1. Bi3InSe6 (R3m): rev-vdW-DF2 density 7.17 g/cm^3, decomposition energy (negative if stable) 1 meV atom⁻¹
2. Cd5OS4 (Cmc21): r2SCAN+rVV10 minimum principal converse piezoelectric coefficient d with the field along the polar axis -10.7 pC/N, maximum thickness-shear electromechanical coupling coefficient k² 12.39 %, largest thin-film transverse piezoelectric coefficient e31,f 0.75 C/m2, largest ratio of the squared effective piezoelectric coefficient e31,f to the absolute permittivity 6.0 GPa
3. Tm5Pt2 (C2/c): Meep, on r2SCAN+rVV10 dense L/S contrast of the mask 94.6 %, two-pitch best-focus delta of the mask 9.7 nm
4. Al2O11Sn4 (P-1): r2SCAN+rVV10, Reuss's bound at 300 K bulk modulus (Reuss bound) at 300 K calculated with r²SCAN 153.3 GPa
5. LiO4Sc3 (I4/mmm): Meep, on r2SCAN polarization extinction ratio (PER) of the wire grid at 365 nm -0.1 dB, WGP transmittance at 365 nm 63 %
6. Mn2O8Sn3 (P63mc), temperature: 300: r2SCAN+U (remark: without scattering by spins) lattice thermal conductivity along the most conductive direction at 300 K (BTE, r2SCAN+U) 10.21 W m-1 K-1, average lattice thermal conductivity of the isotopically pure crystal at 300 K (BTE, r2SCAN+U) 8.64 W m-1 K-1, κph,a (300 K, r2SCAN+U BTE) 10.21 W m-1 K-1, κ_lat,b (300 K, BTE, r²SCAN+U) 10.21 W m-1 K-1, phonon thermal conductivity in the c direction at 300 K from the BTE with r2SCAN+U force constants 5.13 W m-1 K-1
7. Na2O2Zn (P21/c): a photodiode's simulation (drift-diffusion, with HSE06's gap and AMSET on r2SCAN's bands) photodiode cut-off frequency 5.04 GHz, bandwidth-efficiency product (BEP) 5.04 GHz, J_sat 282.4 A/cm², quantum efficiency at a wavelength of 193 nm 100 %
8. HfPd15Sn4 (P4/mmm): r2SCAN+rVV10 modulus of rigidity 72 GPa, tensile modulus 190 GPa